Relaxed structures from a DFT study of these cases:
- tetrakis(dimethylamido)hafnium adsorbed on a full inhibitor layer of FC6H4NH2 (bound by FC6H4NH2 + OH* → C6H5NF* + H2O; 3.3 per nm²) on amorphous HfO2 with 6.7 OH per nm²
- the reaction Hf(NMe2)4 → HfC8H24N4(H)* (in which the surface's O-H bond parts, with what it took from the surface in brackets; Hf(NMe2)4 = tetrakis(dimethylamido)hafnium) at a full inhibitor layer of FC6H4NH2 (bound by FC6H4NH2 + OH* → C6H5NF* + H2O; 3.3 per nm²) on amorphous HfO2 with 6.7 OH per nm²
- the reaction O-H* + Hf(NMe2)4 → O-Hf(NMe2)3* + HNMe2 (Hf(NMe2)4 = tetrakis(dimethylamido)hafnium) at a full inhibitor layer of FC6H4NH2 (bound by FC6H4NH2 + OH* → C6H5NF* + H2O; 3.3 per nm²) on amorphous HfO2 with 6.7 OH per nm²
- the reaction [C6H4FN]H* + Hf(NMe2)4 → [C6H4FN]Hf(NMe2)3* + HNMe2 (Hf(NMe2)4 = tetrakis(dimethylamido)hafnium) at a full inhibitor layer of FC6H4NH2 (bound by FC6H4NH2 + OH* → C6H5NF* + H2O; 3.3 per nm²) on amorphous HfO2 with 6.7 OH per nm²
- tetrakis(dimethylamido)hafnium adsorbed on a full inhibitor layer of FC6H4NH2 (bound by FC6H4NH2 + OH* → C6H5NF* + H2O; 3.3 per nm²), less one molecule per cell, on amorphous HfO2 with 6.7 OH per nm²
- the reaction Hf(NMe2)4 → HfC8H24N4(H)* (in which the surface's O-H bond parts, with what it took from the surface in brackets; Hf(NMe2)4 = tetrakis(dimethylamido)hafnium) at a full inhibitor layer of FC6H4NH2 (bound by FC6H4NH2 + OH* → C6H5NF* + H2O; 3.3 per nm²), less one molecule per cell, on amorphous HfO2 with 6.7 OH per nm²
- the reaction O-H* + Hf(NMe2)4 → O-Hf(NMe2)3* + HNMe2 (Hf(NMe2)4 = tetrakis(dimethylamido)hafnium) at a full inhibitor layer of FC6H4NH2 (bound by FC6H4NH2 + OH* → C6H5NF* + H2O; 3.3 per nm²), less one molecule per cell, on amorphous HfO2 with 6.7 OH per nm²
- the reaction [C6H4FN]H* + Hf(NMe2)4 → [C6H4FN]Hf(NMe2)3* + HNMe2 (Hf(NMe2)4 = tetrakis(dimethylamido)hafnium) at a full inhibitor layer of FC6H4NH2 (bound by FC6H4NH2 + OH* → C6H5NF* + H2O; 3.3 per nm²), less one molecule per cell, on amorphous HfO2 with 6.7 OH per nm²

They can include metastable forms and reference structures, such as a clean host or a free molecule. Learned potentials proposed many of the starting structures, and made any amorphous part.

A slab (C32F4H54Hf29N8O59), relaxed in r2SCAN+rVV10 with the first 49 atoms held:
186
Lattice="11.0452 0 0 -0.3012 10.8186 0 0 0 35" pbc="T T F"
H 3.936 6.808 6
O 4.147 7.473 6.655
H 0.503 1.544 7.021
H 2.618 3.776 7.005
O 1.034 0.885 7.479
O 1.971 3.436 7.627
H 6.892 8.544 7.691
O 1.544 9.102 7.869
O 9.528 8.735 8.066
Hf 3.057 7.979 8.209
H 4.377 10.627 8.22
O 2.018 6.307 8.3
O 4.565 9.685 8.311
O 6.901 8.257 8.61
Hf -0.088 9.996 8.559
O 10.165 4.413 8.75
Hf 2.333 1.742 8.914
O 4.261 1.958 8.916
Hf 1.026 4.792 8.981
H 6.879 6.044 8.958
O 9.872 0.572 9.287
O 6.962 5.309 9.578
O 7.571 2.533 9.751
Hf 8.725 8.243 9.782
O 1.72 0.124 9.932
Hf 5.617 9.168 10.042
O 1.548 3.061 10.13
Hf 8.717 4.309 10.109
O 3.958 7.954 10.117
Hf 5.618 2.347 10.356
O 9.403 6.454 10.389
O 10.53 9.066 10.431
O 5.564 0.263 10.567
Hf 8.797 1.012 10.78
O 7.66 9.826 10.836
O 0.983 5.385 10.872
O 5.046 4.194 10.951
O 6.887 7.56 10.973
O 9.74 2.813 11.216
Hf 6.206 5.764 11.69
O 1.466 8.172 11.661
Hf 0.733 10.249 11.7
Hf -0.152 6.857 11.828
Hf 0.517 3.438 11.92
O 7.726 4.499 11.956
O 4.279 2.079 12.061
O 6.846 1.814 12.203
Hf 3.387 7.977 12.179
O 5.192 9.052 12.168
O 9.985 0.181 12.248
O 4.18 6.146 12.345
O 1.011 1.496 12.368
O 10.267 5.041 12.607
O 2.797 10.2 12.595
Hf 5.146 0.318 12.67
Hf 4.05 3.972 12.818
O 9.401 8.124 12.825
Hf 7.374 8.691 12.755
O 2.048 4.078 13.142
O 6.791 6.861 13.448
O 6.71 10.459 13.48
Hf 7.417 3.174 13.565
O 5.802 4.365 13.607
O 0.442 9.909 13.735
O 0.408 6.836 13.906
Hf 10.763 1.058 13.99
O -0.052 3.138 14.196
O 8.836 1.762 14.278
O 3.021 8.104 14.26
O 4.49 0.051 14.633
O 3.813 2.738 14.571
Hf 10.252 5.124 14.592
Hf 10.143 8.604 14.762
Hf 2.245 10.064 14.774
O 6.446 1.868 14.9
O 8.269 4.685 14.911
O 7.832 8.715 14.938
Hf 7.835 0.209 15.146
O 1.539 1.213 15.113
Hf 1.895 3.322 15.054
O 3.257 5.21 15.17
Hf 7.449 6.612 15.33
Hf 1.914 6.79 15.351
O 9.556 10.508 15.352
O 9.508 6.815 15.553
O 0.793 4.966 15.83
O 0.984 8.613 15.837
Hf 4.722 1.629 15.928
O 5.889 6.098 16.417
H 8.235 2.39 16.585
H 6.488 3.525 16.7
N 3.228 0.095 16.907
O 3.039 3.09 16.94
O 5.569 3.351 16.931
Hf 4.315 5.049 16.898
N 6.564 0.313 17.001
H 2.427 0.679 17.137
H 4.378 8.673 17.081
O 2.866 6.658 17.198
H 5.82 10.314 17.416
C 8.412 1.835 17.502
H 7.398 8.456 17.647
N 7.753 7.505 17.659
H 2.714 3.013 17.844
C 7.554 0.786 17.89
H 10.192 2.976 17.948
H 9.534 9.488 17.857
H 2.793 7.243 17.958
C 4.15 9.126 18.043
H 7.065 6.923 18.129
C 3.363 10.287 18.086
C 9.524 2.182 18.266
C 9.031 7.439 18.28
C 9.866 8.548 18.287
H 8.811 5.362 18.809
C 9.469 6.227 18.81
C 0.093 8.461 18.838
H 0.769 9.307 18.836
N 4.094 5.061 19.013
C 7.799 0.174 19.132
H 5.979 3.132 19.14
H 5.17 7.592 19.184
C 4.617 8.525 19.211
H 3.346 5.679 19.308
C 3.372 0.008 19.351
H 2.763 0.905 19.42
C 9.763 1.5 19.442
C 10.736 6.13 19.367
C 0.492 7.256 19.373
H 6.821 10.219 19.484
H 0.05 5.207 19.802
C 8.893 0.528 19.905
F 1.741 7.166 19.908
C 5.631 3.486 20.101
F 10.869 1.792 20.161
C 4.649 4.491 20.156
C 4.315 9.101 20.43
C 3.546 10.248 20.519
H 9.428 3.938 20.78
H 9.088 0.039 20.852
H 7.271 7.056 21.113
H 8.935 7.669 21.061
H 6.903 2.147 21.21
C 6.149 2.923 21.26
H 0.898 4.055 21.334
C 4.224 4.91 21.432
H 0.811 9.532 21.367
H 3.472 5.691 21.504
H 7.606 8.756 21.505
H 3.323 10.676 21.488
C 7.988 7.727 21.617
F 4.769 8.522 21.56
C 9.268 4.14 21.853
H 8.309 4.656 21.948
H 10.235 9.614 22.077
H 9.167 3.157 22.341
H 2.44 7.834 22.346
C 0.243 9.438 22.306
C 0.563 4.244 22.369
N 10.334 4.922 22.433
C 5.701 3.366 22.49
C 4.743 4.356 22.593
H 0.527 3.262 22.867
H 1.347 4.832 22.855
N 0.415 8.141 22.915
N 8.184 7.373 23.006
H 0.581 10.249 22.971
C 1.804 7.881 23.24
Hf 10.063 6.723 23.379
H 6.176 6.847 23.383
F 6.222 2.824 23.617
H 4.412 4.688 23.57
H 1.908 6.929 23.775
C 6.974 7.487 23.787
H 6.59 8.518 23.79
H 2.217 8.662 23.898
H 7.166 7.191 24.819
H 9.531 4.358 25.238
N 10.243 6.331 25.361
H -0.015 8.219 25.84
C 9.91 5.064 25.981
C 10.771 7.275 26.326
H 10.787 4.608 26.465
H 9.139 5.184 26.756
H 0.631 6.889 26.818
H 10.041 7.494 27.118

A slab (C32F4H54Hf29N8O59), relaxed in r2SCAN+rVV10 with the first 49 atoms held:
186
Lattice="11.0452 0 0 -0.3012 10.8186 0 0 0 35" pbc="T T F"
H 3.936 6.808 6
O 4.147 7.473 6.655
H 0.503 1.544 7.021
H 2.618 3.776 7.005
O 1.034 0.885 7.479
O 1.971 3.436 7.627
H 6.892 8.544 7.691
O 1.544 9.102 7.869
O 9.528 8.735 8.066
Hf 3.057 7.979 8.209
H 4.377 10.627 8.22
O 2.018 6.307 8.3
O 4.565 9.685 8.311
O 6.901 8.257 8.61
Hf -0.088 9.996 8.559
O 10.165 4.413 8.75
Hf 2.333 1.742 8.914
O 4.261 1.958 8.916
Hf 1.026 4.792 8.981
H 6.879 6.044 8.958
O 9.872 0.572 9.287
O 6.962 5.309 9.578
O 7.571 2.533 9.751
Hf 8.725 8.243 9.782
O 1.72 0.124 9.932
Hf 5.617 9.168 10.042
O 1.548 3.061 10.13
Hf 8.717 4.309 10.109
O 3.958 7.954 10.117
Hf 5.618 2.347 10.356
O 9.403 6.454 10.389
O 10.53 9.066 10.431
O 5.564 0.263 10.567
Hf 8.797 1.012 10.78
O 7.66 9.826 10.836
O 0.983 5.385 10.872
O 5.046 4.194 10.951
O 6.887 7.56 10.973
O 9.74 2.813 11.216
Hf 6.206 5.764 11.69
O 1.466 8.172 11.661
Hf 0.733 10.249 11.7
Hf -0.152 6.857 11.828
Hf 0.517 3.438 11.92
O 7.726 4.499 11.956
O 4.279 2.079 12.061
O 6.846 1.814 12.203
Hf 3.387 7.977 12.179
O 5.192 9.052 12.168
O 9.989 0.178 12.247
O 4.18 6.147 12.345
O 1.011 1.497 12.369
O 10.27 5.042 12.61
O 2.797 10.201 12.6
Hf 5.149 0.32 12.672
Hf 4.048 3.971 12.819
O 9.403 8.121 12.824
Hf 7.375 8.691 12.752
O 2.047 4.074 13.143
O 6.792 6.862 13.452
O 6.711 10.458 13.475
Hf 7.417 3.175 13.564
O 5.802 4.366 13.608
O 0.444 9.907 13.736
O 0.409 6.841 13.911
Hf 10.766 1.058 13.991
O -0.054 3.139 14.206
O 8.837 1.759 14.262
O 3.02 8.103 14.26
O 4.495 0.047 14.637
O 3.815 2.733 14.568
Hf 10.255 5.127 14.597
Hf 10.145 8.606 14.758
Hf 2.25 10.067 14.773
O 6.447 1.859 14.893
O 8.272 4.688 14.912
O 7.839 8.722 14.929
Hf 7.841 0.21 15.139
O 1.54 1.213 15.111
Hf 1.896 3.319 15.058
O 3.257 5.207 15.162
Hf 7.452 6.621 15.334
Hf 1.916 6.796 15.359
O 9.56 10.51 15.359
O 9.51 6.821 15.564
O 0.797 4.971 15.835
O 0.988 8.615 15.846
Hf 4.726 1.631 15.932
O 5.905 6.103 16.435
H 8.173 2.488 16.477
H 6.496 3.539 16.697
N 3.234 0.112 16.912
O 3.045 3.077 16.927
O 5.575 3.358 16.912
Hf 4.321 5.044 16.879
N 6.62 0.343 17.03
H 2.421 0.691 17.114
H 4.499 8.77 17.12
O 2.894 6.66 17.199
C 8.398 1.987 17.412
H 5.904 10.365 17.509
N 7.73 7.611 17.637
H 7.542 8.607 17.573
H 2.738 2.978 17.836
H 10.089 3.282 17.775
C 7.622 0.899 17.859
H 2.851 7.27 17.944
H 9.765 9.312 17.929
C 9.492 2.452 18.138
H 6.937 7.157 18.078
C 4.123 9.137 18.073
C 3.267 10.247 18.092
C 8.952 7.357 18.316
C 9.944 8.328 18.356
H 8.4 5.342 18.841
C 9.183 6.096 18.864
C 0.128 8.047 18.938
N 4.054 4.921 18.986
H 0.917 8.788 18.97
C 7.961 0.336 19.102
H 6.153 3.242 19.25
H 5.037 7.543 19.231
C 4.435 8.446 19.246
C 9.798 1.847 19.338
H 3.271 5.495 19.279
C 2.76 10.656 19.338
H 2.412 0.708 19.39
C 10.404 5.807 19.456
C 0.328 6.792 19.472
H 7.059 10.337 19.492
C 9.034 0.807 19.842
C 4.224 3.918 19.938
H 10.602 4.841 19.902
F 10.866 2.283 20.045
C 5.364 3.094 19.976
F 1.532 6.512 20.034
C 3.895 8.874 20.444
C 3.064 9.979 20.509
H 9.288 0.371 20.801
H 8.307 9.069 20.83
C 5.512 2.112 20.945
C 3.241 3.698 20.925
H 2.353 4.322 20.926
H 6.399 1.492 20.98
H 8.249 7.327 21.04
H 6.738 8.25 21.045
H 8.502 3.869 21.075
C 7.79 8.266 21.376
H 2.67 10.299 21.464
F 4.173 8.188 21.57
H 6.394 5.062 21.68
H 1.235 8.107 21.829
C 4.524 1.941 21.895
C 3.386 2.723 21.902
C 8.804 3.947 22.134
H 9.895 3.995 22.169
H -0.196 9.071 22.245
H 8.492 3.005 22.615
C 0.53 8.353 22.635
H 2.628 2.573 22.661
C 6.767 5.073 22.715
F 4.676 0.981 22.841
N 8.219 5.096 22.775
H 1.416 5.781 22.791
N 7.906 8.407 22.811
H 7.577 10.496 22.91
N -0.147 7.177 23.13
H 6.119 9.507 23.067
H 6.349 4.188 23.219
H 6.342 5.961 23.203
C 7.188 9.549 23.321
H 1.115 8.853 23.424
C 0.779 6.166 23.601
Hf 8.942 6.834 23.565
H 0.237 5.309 24.026
H 1.446 6.548 24.389
H 7.278 9.6 24.407
N 8.696 6.849 25.582
H 7.269 5.317 25.722
H 10.124 8.376 25.804
C 7.816 6.01 26.366
C 9.46 7.756 26.415
H 7.08 6.605 26.926
H 8.806 8.431 26.987
H 8.376 5.412 27.1
H 10.086 7.216 27.141

A slab (C24F4H30Hf28N4O59), relaxed in r2SCAN+rVV10 with the first 49 atoms held:
149
Lattice="11.0452 0 0 -0.3012 10.8186 0 0 0 30" pbc="T T F"
H 3.936 6.808 6
O 4.147 7.473 6.655
H 0.503 1.544 7.021
H 2.618 3.776 7.005
O 1.034 0.885 7.479
O 1.971 3.436 7.627
H 6.892 8.544 7.691
O 1.544 9.102 7.87
O 9.528 8.735 8.066
Hf 3.057 7.979 8.209
H 4.377 10.627 8.22
O 2.018 6.307 8.3
O 4.565 9.685 8.312
O 6.901 8.257 8.61
Hf -0.088 9.996 8.559
O 10.165 4.413 8.75
Hf 2.333 1.742 8.914
O 4.261 1.958 8.916
Hf 1.026 4.792 8.981
H 6.879 6.044 8.958
O 9.872 0.572 9.287
O 6.962 5.309 9.578
O 7.571 2.533 9.751
Hf 8.725 8.243 9.782
O 1.72 0.124 9.932
Hf 5.617 9.168 10.042
O 1.548 3.061 10.13
Hf 8.717 4.309 10.109
O 3.958 7.954 10.117
Hf 5.618 2.347 10.356
O 9.403 6.454 10.389
O 10.53 9.066 10.431
O 5.564 0.263 10.567
Hf 8.797 1.012 10.78
O 7.66 9.826 10.836
O 0.983 5.385 10.872
O 5.046 4.194 10.951
O 6.887 7.56 10.973
O 9.74 2.813 11.216
Hf 6.206 5.764 11.69
O 1.466 8.172 11.661
Hf 0.733 10.249 11.7
Hf -0.152 6.857 11.828
Hf 0.517 3.438 11.92
O 7.726 4.499 11.956
O 4.279 2.079 12.061
O 6.846 1.814 12.203
Hf 3.387 7.977 12.179
O 5.192 9.052 12.168
O 9.984 0.181 12.249
O 4.182 6.147 12.344
O 1.01 1.496 12.367
O 10.267 5.043 12.606
O 2.797 10.199 12.594
Hf 5.148 0.319 12.67
Hf 4.049 3.972 12.82
O 9.402 8.123 12.825
Hf 7.374 8.69 12.754
O 2.049 4.078 13.141
O 6.796 6.86 13.452
O 6.712 10.457 13.479
Hf 7.417 3.173 13.566
O 5.803 4.363 13.609
O 0.442 9.909 13.734
O 0.407 6.839 13.908
Hf 10.763 1.06 13.991
O -0.054 3.141 14.193
O 8.836 1.763 14.28
O 3.019 8.103 14.262
O 4.489 0.049 14.63
O 3.811 2.737 14.572
Hf 10.251 5.125 14.591
Hf 10.145 8.605 14.76
Hf 2.247 10.061 14.768
O 6.445 1.863 14.9
O 8.27 4.688 14.911
O 7.837 8.717 14.939
Hf 7.837 0.207 15.146
O 1.535 1.219 15.11
Hf 1.895 3.324 15.055
O 3.257 5.215 15.164
Hf 7.459 6.62 15.337
Hf 1.911 6.789 15.357
O 9.559 10.508 15.356
O 9.514 6.818 15.565
O 0.791 4.968 15.828
O 0.984 8.616 15.84
Hf 4.719 1.626 15.928
O 5.901 6.1 16.422
H 8.162 2.417 16.579
H 6.476 3.516 16.659
N 3.215 0.104 16.897
O 3.031 3.101 16.941
O 5.566 3.343 16.921
Hf 4.327 5.055 16.892
N 6.562 0.292 16.999
H 2.405 0.687 17.095
H 4.401 8.707 17.128
O 2.841 6.625 17.214
H 5.828 10.292 17.419
C 8.36 1.871 17.496
H 7.497 8.53 17.62
N 7.756 7.55 17.678
H 2.709 2.998 17.843
H 9.74 9.342 17.841
C 7.55 0.786 17.88
H 10.067 3.113 17.958
H 2.792 7.197 17.986
H 7.002 7.046 18.134
C 4.097 9.136 18.08
C 3.283 10.278 18.088
C 9.445 2.279 18.268
C 9.956 8.392 18.321
C 8.999 7.385 18.355
H 6.591 3.879 18.926
C 0.158 8.187 18.9
H 0.923 8.953 18.868
N 4.192 5.095 19.005
H 8.525 5.395 19.015
C 9.283 6.17 18.974
C 7.838 0.165 19.109
H 5.067 7.601 19.264
C 4.486 8.516 19.267
C 2.87 10.772 19.338
H 2.529 0.828 19.377
C 9.709 1.613 19.445
H 3.346 5.526 19.359
C 0.413 6.973 19.5
H 6.904 10.17 19.452
C 10.524 5.955 19.556
C 8.908 0.573 19.89
C 6.274 4.182 19.914
C 5.021 4.798 20.081
H 10.762 5.023 20.053
F 1.638 6.77 20.056
F 10.768 1.996 20.194
C 4.061 9.045 20.472
C 3.253 10.167 20.525
H 9.131 0.086 20.831
H 8.058 3.431 20.868
C 7.097 3.915 21.001
C 4.637 5.131 21.393
H 2.929 10.554 21.483
H 3.678 5.615 21.552
F 4.431 8.446 21.618
C 6.679 4.266 22.27
C 5.454 4.872 22.481
F 7.484 4.008 23.326
H 5.152 5.142 23.486

A slab (C32F4H54Hf29N8O59), relaxed in r2SCAN+rVV10 with the first 49 atoms held:
186
Lattice="11.0452 0 0 -0.3012 10.8186 0 0 0 35" pbc="T T F"
H 3.936 6.808 6
O 4.147 7.473 6.655
H 0.503 1.544 7.021
H 2.618 3.776 7.005
O 1.034 0.885 7.479
O 1.971 3.436 7.627
H 6.892 8.544 7.691
O 1.544 9.102 7.869
O 9.528 8.735 8.066
Hf 3.057 7.979 8.209
H 4.377 10.627 8.22
O 2.018 6.307 8.3
O 4.565 9.685 8.311
O 6.901 8.257 8.61
Hf -0.088 9.996 8.559
O 10.165 4.413 8.75
Hf 2.333 1.742 8.914
O 4.261 1.958 8.916
Hf 1.026 4.792 8.981
H 6.879 6.044 8.958
O 9.872 0.572 9.287
O 6.962 5.309 9.578
O 7.571 2.533 9.751
Hf 8.725 8.243 9.782
O 1.72 0.124 9.932
Hf 5.617 9.168 10.042
O 1.548 3.061 10.13
Hf 8.717 4.309 10.109
O 3.958 7.954 10.117
Hf 5.618 2.347 10.356
O 9.403 6.454 10.389
O 10.53 9.066 10.431
O 5.564 0.263 10.567
Hf 8.797 1.012 10.78
O 7.66 9.826 10.836
O 0.983 5.385 10.872
O 5.046 4.194 10.951
O 6.887 7.56 10.973
O 9.74 2.813 11.216
Hf 6.206 5.764 11.69
O 1.466 8.172 11.661
Hf 0.733 10.249 11.7
Hf -0.152 6.857 11.828
Hf 0.517 3.438 11.92
O 7.726 4.499 11.956
O 4.279 2.079 12.061
O 6.846 1.814 12.203
Hf 3.387 7.977 12.179
O 5.192 9.052 12.168
O 9.975 0.189 12.253
O 1.007 1.497 12.363
O 4.18 6.145 12.353
O 10.263 5.044 12.605
O 2.794 10.2 12.584
Hf 5.142 0.321 12.676
Hf 4.059 3.967 12.825
O 9.396 8.118 12.822
Hf 7.37 8.678 12.753
O 2.057 4.082 13.143
O 6.791 6.852 13.462
O 6.718 10.457 13.462
Hf 7.422 3.167 13.573
O 5.809 4.357 13.616
O 0.441 9.909 13.731
O 0.387 6.841 13.903
Hf 10.753 1.065 13.989
O -0.053 3.151 14.184
O 8.835 1.777 14.336
O 3.027 8.11 14.252
O 4.471 0.052 14.627
O 3.834 2.743 14.588
Hf 10.23 5.127 14.59
Hf 10.144 8.588 14.754
Hf 2.239 10.066 14.766
O 6.438 1.855 14.892
O 8.25 4.71 14.91
O 7.823 8.706 14.938
Hf 1.905 3.329 15.05
Hf 7.819 0.179 15.137
O 1.522 1.232 15.101
O 3.261 5.183 15.211
Hf 1.924 6.779 15.309
O 9.552 10.495 15.322
Hf 7.429 6.636 15.366
O 9.503 6.818 15.603
O 0.787 4.97 15.815
O 0.979 8.596 15.831
Hf 4.737 1.628 15.953
H 6.506 3.62 16.408
O 5.835 6.188 16.444
N 6.381 0.062 16.839
N 3.161 0.133 16.872
H 2.371 0.758 17.015
H 8.521 1.686 16.998
O 3.067 3.082 16.951
Hf 4.299 5.072 16.989
H 5.512 10.047 16.966
N 5.798 3.343 17.086
O 2.796 6.66 17.164
H 4.008 8.582 17.22
H 9.662 9.235 17.216
H 7.029 8.423 17.544
H 7.997 4.743 17.714
H 10.667 3.9 17.783
N 7.607 7.614 17.772
C 8.319 1.083 17.887
H 2.81 2.916 17.864
H 2.655 7.199 17.947
C 7.193 0.259 17.982
H -0.121 6.246 18.002
H 1.774 4.913 18.146
C 3.15 10.337 18.098
H 6.98 6.958 18.23
C 9.658 8.866 18.232
C 3.757 9.08 18.15
C 6.413 3.436 18.36
H 0.821 2.793 18.492
C 7.557 4.216 18.556
C 0.251 3.711 18.662
C 8.639 8.037 18.677
H 0.381 9.979 18.755
H 10.064 1.828 18.885
N 1.149 4.824 18.94
O 3.912 5.021 18.925
C 9.173 1.234 18.966
C 0.389 6.081 18.957
C 10.63 9.332 19.102
H 1.052 6.917 19.169
C 6.634 10.463 19.209
C 3.167 0.154 19.316
H 2.695 1.132 19.332
H 5.005 2.129 19.334
H 5.76 9.844 19.309
H 4.491 7.461 19.391
C 4.037 8.445 19.362
C 5.889 2.746 19.456
H 10.643 3.553 19.516
C 8.164 4.296 19.804
H 10.707 6.057 19.761
H 9.032 4.918 19.969
C 8.593 7.685 20.024
C 8.873 0.625 20.164
H 5.875 5.872 20.234
C 7.452 10.653 20.309
H 7.784 7.067 20.39
C 10.548 8.985 20.437
C 3.77 9.132 20.532
C 3.193 10.384 20.523
H 0.862 2.37 20.684
C 6.496 2.805 20.698
Hf 2.947 4.795 20.725
C 7.631 3.579 20.851
C 9.541 8.169 20.917
F 9.692 0.822 21.217
C 5.764 6.091 21.298
F 0.406 9.491 21.296
H 7.224 10.193 21.262
H 0.056 4.293 21.397
H 3.299 0.06 21.461
C 1.491 2.154 21.546
H 6.109 2.24 21.534
N 2.757 2.87 21.487
H 5.831 7.177 21.457
H 1.623 1.066 21.563
F 4.123 8.613 21.724
N 4.518 5.555 21.787
H 6.617 5.644 21.826
N 1.5 5.777 21.854
H 10.422 5.837 21.915
H 9.484 7.943 21.974
F 8.227 3.643 22.064
C 0.216 5.139 22.066
H 0.91 2.405 22.445
H 2.544 7.426 22.636
H 0.79 7.607 22.637
H 3.795 1.459 22.706
C 3.537 2.527 22.669
H 4.467 3.091 22.702
C 1.61 6.891 22.772
H 0.114 4.753 23.092
C 4.478 5.658 23.236
H 2.979 2.742 23.595
H 3.542 5.265 23.634
H 4.577 6.7 23.57
H 5.305 5.09 23.688
H 1.559 6.553 23.821

A slab (C30F4H47Hf29N7O59), relaxed in r2SCAN+rVV10 with the first 49 atoms held:
176
Lattice="11.0452 0 0 -0.3012 10.8186 0 0 0 35" pbc="T T F"
H 3.936 6.808 6
O 4.147 7.473 6.655
H 0.503 1.544 7.021
H 2.618 3.776 7.005
O 1.034 0.885 7.479
O 1.971 3.436 7.627
H 6.892 8.544 7.691
O 1.544 9.102 7.869
O 9.528 8.735 8.066
Hf 3.057 7.979 8.209
H 4.377 10.627 8.22
O 2.018 6.307 8.3
O 4.565 9.685 8.311
O 6.901 8.257 8.61
Hf -0.088 9.996 8.559
O 10.165 4.413 8.75
Hf 2.333 1.742 8.914
O 4.261 1.958 8.916
Hf 1.026 4.792 8.981
H 6.879 6.044 8.958
O 9.872 0.572 9.287
O 6.962 5.309 9.578
O 7.571 2.533 9.751
Hf 8.725 8.243 9.782
O 1.72 0.124 9.932
Hf 5.617 9.168 10.042
O 1.548 3.061 10.13
Hf 8.717 4.309 10.109
O 3.958 7.954 10.117
Hf 5.618 2.347 10.356
O 9.403 6.454 10.389
O 10.53 9.066 10.431
O 5.564 0.263 10.567
Hf 8.797 1.012 10.78
O 7.66 9.826 10.836
O 0.983 5.385 10.872
O 5.046 4.194 10.951
O 6.887 7.56 10.973
O 9.74 2.813 11.216
Hf 6.206 5.764 11.69
O 1.466 8.172 11.661
Hf 0.733 10.249 11.7
Hf -0.152 6.857 11.828
Hf 0.517 3.438 11.92
O 7.726 4.499 11.956
O 4.279 2.079 12.061
O 6.846 1.814 12.203
Hf 3.387 7.977 12.179
O 5.192 9.052 12.168
O 9.976 0.183 12.252
O 4.183 6.146 12.35
O 1.006 1.495 12.359
O 10.27 5.045 12.612
O 2.797 10.199 12.587
Hf 5.141 0.318 12.67
Hf 7.371 8.686 12.749
Hf 4.061 3.972 12.826
O 9.399 8.117 12.815
O 2.062 4.061 13.137
O 6.793 6.857 13.454
O 6.712 10.461 13.465
Hf 7.425 3.168 13.572
O 5.813 4.364 13.615
O 0.446 9.909 13.731
O 0.392 6.845 13.911
Hf 10.76 1.064 13.986
O -0.052 3.149 14.188
O 8.841 1.775 14.313
O 3.015 8.112 14.257
O 4.476 0.064 14.625
O 3.853 2.769 14.616
Hf 10.242 5.129 14.599
Hf 10.14 8.593 14.745
Hf 2.245 10.069 14.767
O 6.455 1.868 14.917
O 8.261 4.7 14.912
O 7.836 8.713 14.918
Hf 7.831 0.187 15.133
O 1.536 1.232 15.094
Hf 1.899 3.332 15.051
O 3.252 5.218 15.16
Hf 7.441 6.617 15.344
Hf 1.905 6.802 15.346
O 9.559 10.5 15.326
O 9.504 6.822 15.594
O 0.791 4.971 15.827
O 0.972 8.614 15.843
Hf 4.746 1.622 15.959
O 5.852 6.138 16.416
H 6.543 3.602 16.518
N 3.188 0.134 16.884
N 6.435 0.08 16.875
H 8.447 1.851 16.868
O 3.027 3.098 16.94
Hf 4.283 5.059 16.908
H 2.396 0.763 17.001
N 5.785 3.32 17.139
H 5.574 10.077 17.086
O 2.857 6.68 17.178
H 4.143 8.634 17.333
H 7.192 8.582 17.291
H 9.771 9.257 17.277
N 7.586 7.707 17.632
C 8.37 1.242 17.772
H 2.704 3.036 17.846
C 7.311 0.343 17.956
H 7.915 4.726 17.988
H 2.645 7.061 18.035
H 6.823 7.196 18.066
C 3.127 10.351 18.128
C 3.811 9.136 18.235
C 9.686 8.813 18.26
C 6.295 3.385 18.456
H 1.169 5.287 18.495
C 8.606 8.005 18.592
H 10.09 2.206 18.651
C 9.285 1.494 18.787
C 7.41 4.17 18.774
O 3.955 4.939 18.868
H 0.419 9.804 18.966
H 0.072 6.478 19.192
C 10.624 9.169 19.218
C 6.88 10.544 19.205
C 2.992 0.139 19.317
H 2.458 1.084 19.275
H 4.834 2.027 19.27
C 0.596 5.535 19.392
H 6.052 9.868 19.378
C 5.687 2.662 19.487
H 10.866 4.758 19.512
H 4.515 7.561 19.539
C 4.01 8.519 19.47
C 8.478 7.547 19.898
C 9.109 0.872 20.004
C 7.915 4.213 20.069
C 8.061 0.001 20.234
H 7.628 6.938 20.168
H 8.793 4.798 20.31
H 0.996 2.864 20.432
C 10.451 8.728 20.516
C 2.9 10.366 20.549
N 1.46 5.591 20.551
C 3.546 9.149 20.609
Hf 3.325 4.832 20.713
H 5.965 6.059 20.678
C 6.168 2.714 20.786
C 9.394 7.913 20.874
F 9.963 1.137 21.012
C 7.283 3.487 21.055
H 7.644 10.367 21.21
H 1.414 1.399 21.32
C 1.435 2.495 21.364
H 2.84 0 21.461
F 0.282 9.113 21.465
H 5.71 2.127 21.571
N 2.766 3.032 21.565
C 5.763 6.299 21.727
H 10.882 5.187 21.846
C 0.764 5.778 21.81
H 5.787 7.394 21.842
F 3.709 8.578 21.817
H 9.278 7.589 21.9
H 0.517 6.823 22.015
N 4.492 5.735 22.115
H 0.747 2.778 22.176
F 7.769 3.521 22.317
H 6.594 5.883 22.316
H 1.388 5.433 22.645
H 3.574 1.472 22.779
C 3.335 2.546 22.809
H 4.255 3.08 23.052
C 4.21 5.964 23.515
H 2.637 2.687 23.65
H 3.262 5.503 23.804
H 4.15 7.035 23.751
H 4.993 5.526 24.152
